Calculated properties

[r2SCAN+rVV10 shifted to the HSE06 gap] Cu2MnSiTe4 in I-42m: long-wavelength refractive index = 3.05, ε∞ = 9.29, index of refraction n for 589 nm light = 3.72, optical birefringence (λ → ∞) = 0.105, birefringence value (Δn) at λ = 589 nm = 0.346, photon energy hν at the 1 per micron onset of direct absorption = 1.55 eV
[r2SCAN shifted to the HSE06 gap] paraelectric SrBi2Ta2O9 in I4/mmm: long-wavelength refractive index = 2.24, ε∞ = 5.02, index of refraction n for 589 nm light = 2.31, optical birefringence (λ → ∞) = 0.048, birefringence value (Δn) at λ = 589 nm = 0.053, Abbe number Vd = 26 [experiment: SrBi2Ta2O9 (Cmc21): refractive index = 2.25 (film, at 1064 nm), electronic permittivity = 5.3]
[r2SCAN shifted to the HSE06 gap] Ba5Ir2O9 in P321: long-wavelength refractive index = 2.29, ε∞ = 5.24, index of refraction n for 589 nm light = 2.38, optical birefringence (λ → ∞) = 0.414, birefringence value (Δn) at λ = 589 nm = 0.837, photon energy hν at the 1 per micron onset of direct absorption = 1.68 eV
[r2SCAN+U shifted to the HSE06 gap] Sr3Fe2MoO9 in P-3m1: long-wavelength refractive index = 2.26, ε∞ = 5.10, index of refraction n for 589 nm light = 2.38, optical birefringence (λ → ∞) = 0.009, birefringence value (Δn) at λ = 589 nm = 0.010, Abbe number Vd = 13
[r2SCAN shifted to the HSE06 gap] Rb2TaOF5 in I4mm: long-wavelength refractive index = 1.50, ε∞ = 2.24, index of refraction n for 589 nm light = 1.51, optical birefringence (λ → ∞) = 0.083, birefringence value (Δn) at λ = 589 nm = 0.089, Abbe number Vd = 68
[r2SCAN+rVV10 shifted to the HSE06 gap] C13H15FO2 in P-1: long-wavelength refractive index = 1.68, ε∞ = 2.83, index of refraction n for 589 nm light = 1.71, optical birefringence (λ → ∞) = 0.192, birefringence value (Δn) at λ = 589 nm = 0.213, Abbe number Vd = 35
[r2SCAN shifted to the HSE06 gap] Li2AsHS4 in Pmn2_1: long-wavelength refractive index = 2.06, ε∞ = 4.25, index of refraction n for 589 nm light = 2.15, optical birefringence (λ → ∞) = 0.023, birefringence value (Δn) at λ = 589 nm = 0.013, Abbe number Vd = 14
[r2SCAN shifted to the HSE06 gap] RbCdHfF7 in Cmcm: long-wavelength refractive index = 1.48, ε∞ = 2.20, index of refraction n for 589 nm light = 1.49, optical birefringence (λ → ∞) = 0.007, birefringence value (Δn) at λ = 589 nm = 0.008, Abbe number Vd = 89
[r2SCAN shifted to the HSE06 gap] Mg3Mo2O8(SeO3) in P-1: long-wavelength refractive index = 2.02, ε∞ = 4.09, index of refraction n for 589 nm light = 2.08, optical birefringence (λ → ∞) = 0.062, birefringence value (Δn) at λ = 589 nm = 0.065, Abbe number Vd = 25
[r2SCAN+rVV10 shifted to the HSE06 gap] Rb2HgI2F2 in I4/mmm: long-wavelength refractive index = 1.88, ε∞ = 3.54, index of refraction n for 589 nm light = 1.95, optical birefringence (λ → ∞) = 0.274, birefringence value (Δn) at λ = 589 nm = 0.333, Abbe number Vd = 17
[r2SCAN+U shifted to the HSE06 gap] SrFeNpO5 in C2/c: long-wavelength refractive index = 2.16, ε∞ = 4.65, index of refraction n for 589 nm light = 2.46, optical birefringence (λ → ∞) = 0.120, birefringence value (Δn) at λ = 589 nm = 0.266, photon energy hν at the 1 per micron onset of direct absorption = 2.05 eV
[r2SCAN+rVV10 shifted to the HSE06 gap] C6H6ClCuNO3 in P-1: long-wavelength refractive index = 1.76, ε∞ = 3.10, index of refraction n for 589 nm light = 1.80, optical birefringence (λ → ∞) = 0.265, birefringence value (Δn) at λ = 589 nm = 0.284, Abbe number Vd = 28
[r2SCAN+rVV10 shifted to the HSE06 gap] Hg2SiTe4 in I-42m: long-wavelength refractive index = 3.12, ε∞ = 9.76, index of refraction n for 589 nm light = 3.80, optical birefringence (λ → ∞) = 0.050, birefringence value (Δn) at λ = 589 nm = 0.080, photon energy hν at the 1 per micron onset of direct absorption = 1.50 eV
[r2SCAN+rVV10 shifted to the HSE06 gap] NH4SCN in P21/c: long-wavelength refractive index = 1.76, ε∞ = 3.10, index of refraction n for 589 nm light = 1.80, optical birefringence (λ → ∞) = 0.285, birefringence value (Δn) at λ = 589 nm = 0.315, Abbe number Vd = 28 [experiment: refractive index = 1.692 (at 589 nm, greatest principal value, 298 K)]
[r2SCAN shifted to the HSE06 gap] Ga2Ge2O7 in C2/m: long-wavelength refractive index = 1.82, ε∞ = 3.30, index of refraction n for 589 nm light = 1.84, optical birefringence (λ → ∞) = 0.039, birefringence value (Δn) at λ = 589 nm = 0.041, Abbe number Vd = 47
[r2SCAN shifted to the HSE06 gap + SOC] RbPbLaCl6 in P-31c: long-wavelength refractive index = 1.72, ε∞ = 2.94, index of refraction n for 589 nm light = 1.75, optical birefringence (λ → ∞) = 0.046, birefringence value (Δn) at λ = 589 nm = 0.051, Abbe number Vd = 31
[r2SCAN+U shifted to the HSE06 gap] Cr3BO6 in Pnma: long-wavelength refractive index = 2.09, ε∞ = 4.38, index of refraction n for 589 nm light = 2.14, optical birefringence (λ → ∞) = 0.019, birefringence value (Δn) at λ = 589 nm = 0.020, Abbe number Vd = 30
[r2SCAN shifted to the HSE06 gap] NaSc(SeO3)2 in Pnma: long-wavelength refractive index = 1.82, ε∞ = 3.32, index of refraction n for 589 nm light = 1.86, optical birefringence (λ → ∞) = 0.110, birefringence value (Δn) at λ = 589 nm = 0.120, Abbe number Vd = 36
[r2SCAN+rVV10 shifted to the HSE06 gap] C8H4ClNO2 in Pna21: long-wavelength refractive index = 1.89, ε∞ = 3.59, index of refraction n for 589 nm light = 1.99, optical birefringence (λ → ∞) = 0.094, birefringence value (Δn) at λ = 589 nm = 0.113, photon energy hν at the 1 per micron onset of direct absorption = 2.64 eV
[r2SCAN shifted to the HSE06 gap] Ca10(CO3)(PO4)6 in P1: long-wavelength refractive index = 1.66, ε∞ = 2.76, index of refraction n for 589 nm light = 1.67, optical birefringence (λ → ∞) = 0.015, birefringence value (Δn) at λ = 589 nm = 0.016, Abbe number Vd = 72 [experiment: Ca10(CO3)(PO4)6 (podolite): refractive index = 1.63 (single crystal, at 589 nm)]
[r2SCAN+U shifted to the HSE06 gap] CrTaO4 in Cmmm: long-wavelength refractive index = 2.22, ε∞ = 4.93, index of refraction n for 589 nm light = 2.29, optical birefringence (λ → ∞) = 0.221, birefringence value (Δn) at λ = 589 nm = 0.251, photon energy hν at the 1 per micron onset of direct absorption = 3.87 eV
[r2SCAN+rVV10 shifted to the HSE06 gap] MnSb4Se7 in C2/m: long-wavelength refractive index = 4.31, ε∞ = 18.6, index of refraction n for 589 nm light = 4.62, optical birefringence (λ → ∞) = 1.045, birefringence value (Δn) at λ = 589 nm = 0.743, photon energy hν at the 1 per micron onset of direct absorption = 0.96 eV
[r2SCAN+rVV10 shifted to the HSE06 gap] CsAs2Se4 in P-1: long-wavelength refractive index = 3.04, ε∞ = 9.22, index of refraction n for 589 nm light = 3.92, optical birefringence (λ → ∞) = 0.755, birefringence value (Δn) at λ = 589 nm = 1.535, photon energy hν at the 1 per micron onset of direct absorption = 2.14 eV
[r2SCAN shifted to the HSE06 gap] LiPaSeS2 in P21/m: long-wavelength refractive index = 2.95, ε∞ = 8.68, index of refraction n for 589 nm light = 3.55, optical birefringence (λ → ∞) = 0.546, birefringence value (Δn) at λ = 589 nm = 0.899, photon energy hν at the 1 per micron onset of direct absorption = 1.37 eV
[r2SCAN shifted to the HSE06 gap] Lu2Te4O11 in C2/c: long-wavelength refractive index = 2.11, ε∞ = 4.45, index of refraction n for 589 nm light = 2.17, optical birefringence (λ → ∞) = 0.236, birefringence value (Δn) at λ = 589 nm = 0.262, Abbe number Vd = 27
[r2SCAN+rVV10 shifted to the HSE06 gap] KTlS in P2_1/m: long-wavelength refractive index = 2.39, ε∞ = 5.70, index of refraction n for 589 nm light = 2.65, optical birefringence (λ → ∞) = 0.048, birefringence value (Δn) at λ = 589 nm = 0.195, photon energy hν at the 1 per micron onset of direct absorption = 2.46 eV
[r2SCAN+U shifted to the HSE06 gap] FeSe2O5 in Pbcn: long-wavelength refractive index = 2.00, ε∞ = 4.01, index of refraction n for 589 nm light = 2.07, optical birefringence (λ → ∞) = 0.106, birefringence value (Δn) at λ = 589 nm = 0.117, Abbe number Vd = 19
[r2SCAN shifted to the HSE06 gap] LiCa2AtO6 in R-3: long-wavelength refractive index = 1.97, ε∞ = 3.90, index of refraction n for 589 nm light = 2.04, optical birefringence (λ → ∞) = 0.020, birefringence value (Δn) at λ = 589 nm = 0.036, Abbe number Vd = 17
[r2SCAN shifted to the HSE06 gap] Na2Np2O7 in P2_1/c: long-wavelength refractive index = 1.97, ε∞ = 3.89, index of refraction n for 589 nm light = 2.03, optical birefringence (λ → ∞) = 0.066, birefringence value (Δn) at λ = 589 nm = 0.036, Abbe number Vd = 24
[r2SCAN shifted to the HSE06 gap] Cs2TlZrOF5 in I4mm: long-wavelength refractive index = 1.66, ε∞ = 2.75, index of refraction n for 589 nm light = 1.68, optical birefringence (λ → ∞) = 0.101, birefringence value (Δn) at λ = 589 nm = 0.111, Abbe number Vd = 40
[r2SCAN shifted to the HSE06 gap + SOC] KNa2NpO5 in Immm: long-wavelength refractive index = 1.86, ε∞ = 3.45, index of refraction n for 589 nm light = 1.92, optical birefringence (λ → ∞) = 0.046, birefringence value (Δn) at λ = 589 nm = 0.027, Abbe number Vd = 16
[r2SCAN+rVV10 shifted to the HSE06 gap] Ca3SnI2 in Immm: long-wavelength refractive index = 2.90, ε∞ = 8.39, index of refraction n for 589 nm light = 3.26, optical birefringence (λ → ∞) = 0.229, birefringence value (Δn) at λ = 589 nm = 1.006, photon energy hν at the 1 per micron onset of direct absorption = 0.75 eV